{"compound": "chalcostibite CuSbS2", "space_group": "Pnma", "system": "+3.6% uniaxial strain along [100]", "experimental value": "unstrained CuSbS2 (Pnma): smallest direct gap = 1.6 eV (300 K, optical absorption)", "method": "WC", "calculated direct band gap [eV]": 0.753}
{"compound": "Y2ZnIn", "space_group": "P4/mmm", "system": "+2.4% uniaxial strain along [001], other dimensions held", "method": "r2SCAN", "DOS within ~0.2 eV of EF [states/eV per atom]": 0.652, "Fermi-surface average of vF [10⁵ m/s]": 3.771, "E_strained − E_unstrained [meV atom⁻¹]": 3.894, "stress along the uniaxial loading direction (positive for tension) [GPa]": 2.041}
{"compound": "Ga₂BP₃", "space_group": "Cmc2₁, #36", "method": "PBEsol", "calculated direct band gap [eV]": 1.398}
{"compound": "NiNbP₂", "space_group": "P6₃/mmc, #194", "method": "PBEsol", "intrinsic resistivity at 300 K [uOhm cm]": 15.1}
{"compound": "Ga₂Al₄P₃Sb₃", "space_group": "P-4m2, #115", "method": "r2SCAN", "atomic volume [Å3/atom]": 24.6}
{"compound": "LuCo2Ge2", "space_group": "I4/mmm", "system": "+3% uniaxial strain along [001]", "method": "SCAN", "DOS within ~0.2 eV of EF [states/eV per atom]": 0.363}
{"compound": "Pb₄SnTe₅", "space_group": "Immm, #71", "method": "HSE06", "ΔEf [eV per atom]": -0.43}
{"compound": "Pb6STe5", "space_group": "P-3m1", "method": "LDA", "atomic volume [Å3/atom]": 30.7}
{"compound": "Na₂ZrAs₂", "space_group": "P-3m1, #164", "method": "PET-OMat-S (machine-learned potential)", "compression modulus [GPa]": 31}
{"compound": "CaZnSe₂", "space_group": "R-3m, #166", "method": "PBEsol", "remark": "without LO-TO splitting", "highest-frequency Γ mode without LO–TO splitting [cm^-1]": 219}
{"compound": "MgBeSi₂As₄", "space_group": "I-4, #82", "method": "HSE06", "calculated direct band gap [eV]": 1.788}
{"compound": "SrAgCuSi2", "space_group": "F222", "method": "r2SCAN", "atomic volume [Å3/atom]": 18.8}